Computed values

formula	space group	theory	result
Hf2MoRu5B2 (hafnium molybdenum ruthenium boride)	P4/mbm	r2SCAN	Hf 5d contribution to N(EF) in states per eV per Hf atom 0.15; Mo 4d contribution to N(EF) in states per eV per Mo atom 0.65; Ru 4d contribution to N(EF) in states per eV per Ru atom 0.18; B 2p contribution to N(EF) in states per eV per B atom 0.045
ZrTaMo	Imma	r2SCAN	Zr 4d contribution to N(EF) in states per eV per Zr atom 0.91; Ta 5d contribution to N(EF) in states per eV per Ta atom 1.05; Mo 4d contribution to N(EF) in states per eV per Mo atom 0.51
Ag2InF6 (silver indium fluoride)	P21/c	r2SCAN	Ag 4d contribution to N(EF) in states per eV per Ag atom 0.64; In 5s contribution to N(EF) in states per eV per In atom 0.001; In 5p contribution to N(EF) in states per eV per In atom 0.011; F 2p contribution to N(EF) in states per eV per F atom 0.089
La2PdIn intermetallic	P4/mmm	r2SCAN	La 5d contribution to N(EF) in states per eV per La atom 0.96; La 4f contribution to N(EF) in states per eV per La atom 0.096; Pd 4d contribution to N(EF) in states per eV per Pd atom 0.12; In 5s contribution to N(EF) in states per eV per In atom 0.034; In 5p contribution to N(EF) in states per eV per In atom 0.48
Sr2CaAu intermetallic	Pnma	r2SCAN	Sr 4d contribution to N(EF) in states per eV per Sr atom 0.86; Ca 3d contribution to N(EF) in states per eV per Ca atom 0.50; Au 5d contribution to N(EF) in states per eV per Au atom 0.038
Sr2YScS4 (strontium yttrium scandium sulfide)	P2/m	r2SCAN	Sr 4d contribution to N(EF) in states per eV per Sr atom 0.34; Y 4d contribution to N(EF) in states per eV per Y atom 0.76; Sc 3d contribution to N(EF) in states per eV per Sc atom 1.35; S 3p contribution to N(EF) in states per eV per S atom 0.055
Zr4Cu2S (zirconium copper sulfide)	C2/m	r2SCAN	Zr 4d contribution to N(EF) in states per eV per Zr atom 1.07; Cu 3d contribution to N(EF) in states per eV per Cu atom 0.20; S 3p contribution to N(EF) in states per eV per S atom 0.074
MoMn5 intermetallic	F-43m	r2SCAN	Mo 4d contribution to N(EF) in states per eV per Mo atom 0.72; Mn 3d contribution to N(EF) in states per eV per Mn atom 0.65